Simulation summary

Compound  System  Functional  Remark  ⁷¹Ga C_Q [MHz]
amorphous In-Ga oxide (In:Ga = 1:5)  Ga atom (bonded to 5 O; 3.17 Å from the defect) at an O vacancy holding one H (charge -1; as H on metal; the missing O was bonded to 1 In and 2 Ga; nearest metals Ga at 1.6 Å, In at 1.7 Å, Ga at 2.2 Å, Ga at 3.3 Å and In at 3.4 Å)  LAK on r²SCAN geometries  such values missed their lab check; a learned potential made the glass; metals trap two of the electrons, and in HSE06 such forms are almost never as stable as charge +1; includes a lasting rearrangement of the glass  9.7
amorphous Ga2O3  Ga atom (bonded to 4 O; 3.16 Å from the defect) at an O vacancy holding one H (charge +1; as H on metal; the missing O was bonded to 3 Ga; nearest metals Ga at 1.9 Å, Ga at 1.9 Å, Ga at 2.2 Å, Ga at 3.2 Å and Ga at 3.4 Å)  LAK on r²SCAN geometries  such values missed their lab check; a learned potential made the glass  26.2